{"compound": "Zr2SiGe", "space_group": "Pmn21", "method": "DFT-LDA", "DOS near E_F (about ±0.2 eV) [states/eV per atom]": 0.237}
{"compound": "V3GeN", "space_group": "Cmcm", "system": "at 7.5 GPa", "method": "DFT-LDA", "calculated bandgap energy [eV]": 0.00}
{"compound": "CdHgZnTe3", "space_group": "Cm", "method": "DFT (PBEsol)", "remark": "doubtful: the gap is so narrow that the bands may be inverted", "reciprocal of the direction-averaged inverse hole effective mass [m0]": 0.062}
{"compound": "In5AlN6", "space_group": "P-4m2", "system": "+2.25% biaxial strain in the (001) plane", "method": "GFN1-xTB (tight binding)", "E_strain [meV atom⁻¹]": 5.339, "average in-plane stress (tensile positive) [GPa]": 2.297}
{"compound": "SrBaHf2O6", "space_group": "P4/mmm", "system": "+0.8% biaxial strain in the (110) plane", "method": "PBE0@PBE", "calculated minimum vertical band gap [eV]": 6.281}
{"compound": "chalcopyrite zinc tin phosphide", "space_group": "I-42d", "method": "DFT (PBE)", "reciprocal of the direction-averaged inverse hole effective mass [m0]": 0.133, "Voigt–Reuss–Hill shear modulus [GPa]": 38.97, "E_VRH [GPa]": 97.40, "single-crystal elastic constant C11 [GPa]": 99.17, "single-crystal elastic constant C12 [GPa]": 47.36}
{"compound": "Hf5TaC4", "space_group": "P-3m1", "method": "MACE-MPA-0 (machine-learned potential)", "lowest ω_opt(Γ) (< 0 if imaginary) [cm⁻¹]": -29.83}
{"compound": "Ru7B3", "space_group": "P63mc", "system": "+2% biaxial strain in the (10-10) plane, other dimensions held", "method": "r2SCAN meta-GGA", "average nearest-neighbor distance [angstrom]": 2.149, "shortest Ru–neighbor distance in the first coordination shell [angstrom]": 2.134, "longest Ru–neighbour distance in the first coordination sphere [angstrom]": 2.245}
{"compound": "Pt4GeSi", "space_group": "P-6m2", "method": "DFT (PBEsol)", "formation energy per atom [eV per atom]": -0.36}
{"compound": "IGZO (InGaZnO4)", "space_group": "R3m", "experiment": "InGaZnO4 (R-3m): density = 6.1 g/cm³ (single crystal, epitaxial film, X-ray reflectivity)", "method": "DFT (PBEsol)", "cell parameter a [angstrom]": 3.318, "c lattice constant [angstrom]": 25.80, "density [g/cc]": 6.359, "average nearest-neighbor distance [angstrom]": 1.985, "shortest Ga–neighbor distance in the first coordination shell [angstrom]": 1.915, "longest Ga–neighbour distance in the first coordination sphere [angstrom]": 1.974}
{"compound": "ordered In0.5Ga0.5P", "space_group": "P3m1", "method": "DFT (PBEsol)", "density [g/cc]": 4.508, "average nearest-neighbor distance [angstrom]": 2.419, "cell parameter a [angstrom]": 3.987, "c lattice constant [angstrom]": 13.19, "mean distance d_avg of the 4 nearest atoms from the P site [angstrom]": 2.454}
{"compound": "LaYAl2O6", "space_group": "R32", "system": "-3% biaxial strain in the (10-10) plane", "method": "MACE-MPA-0 (machine-learned potential)", "average volume per atom [Å3/atom]": 10.4}
{"compound": "RuNi", "space_group": "P4/mmm", "system": "+1.5% uniaxial strain along [100]", "method": "DFT (PBEsol)", "DOS near E_F (about ±0.2 eV) [states/eV per atom]": 1.351, "mean Fermi speed [10⁵ m/s]": 3.784, "E_strain [meV atom⁻¹]": 2.204, "axial stress under uniaxial loading (tensile positive) [GPa]": 3.702}
{"compound": "ordered Hf0.5Zr0.5O2", "space_group": "P21/m", "method": "DFT (PBEsol)", "shortest Hf–neighbor distance in the first coordination shell [angstrom]": 2.057, "longest Hf–neighbour distance in the first coordination sphere [angstrom]": 2.063}
{"compound": "PdPtSe4O10", "space_group": "P-1", "system": "+2.4% uniaxial strain along [001]", "method": "PBE0@PBE", "calculated minimum vertical band gap [eV]": 3.118}
{"compound": "Ga2AlN3", "space_group": "P3m1", "system": "+4.5% biaxial strain in the (0001) plane", "method": "DFT (PBEsol)", "cell parameter a [angstrom]": 3.294, "c lattice constant [angstrom]": 7.584, "density [g/cc]": 4.858, "average nearest-neighbor distance [angstrom]": 1.936, "shortest Ga–neighbor distance in the first coordination shell [angstrom]": 1.951, "longest Ga–neighbour distance in the first coordination sphere [angstrom]": 1.999}
{"compound": "Ta4V2C3N3", "space_group": "P-62m", "method": "SevenNet-l3i5 (machine-learned potential)", "bulk modulus B [GPa]": 268}
{"compound": "ordered SnS0.5Se0.5", "space_group": "Amm2", "system": "-1.5% biaxial strain in the (001) plane", "method": "r2SCAN+rVV10", "remark": "doubtful: the gap is so narrow that the bands may be crossed or inverted", "calculated bandgap energy [eV]": 0.11}
{"compound": "Hf2NbN3", "space_group": "Immm", "method": "WC", "DOS near E_F (about ±0.2 eV) [states/eV per atom]": 0.311}
{"compound": "PbGeCS", "space_group": "P3m1", "method": "rev-vdW-DF2", "average volume per atom [Å3/atom]": 19.0}
{"compound": "In3GaP2As2", "space_group": "Cm", "system": "+2% biaxial strain in the (001) plane, other dimensions held", "method": "DFT (PBE)", "average nearest-neighbor distance [angstrom]": 2.567, "shortest Ga–neighbor distance in the first coordination shell [angstrom]": 2.460, "longest Ga–neighbour distance in the first coordination sphere [angstrom]": 2.540}
{"compound": "YSc3AlInP6", "space_group": "Pmm2", "method": "DFT (PBEsol)", "calculated bandgap energy [eV]": 0.00}
{"compound": "W3ReSe8", "space_group": "Pmm2", "method": "r2SCAN meta-GGA", "DOS near E_F (about ±0.4 eV) [states/eV per atom]": 0.203}
{"compound": "WMoSeTe2S", "space_group": "P3m1", "system": "+1.5% biaxial strain in the (0001) plane", "method": "HSE06 hybrid DFT", "calculated minimum vertical band gap [eV]": 1.081}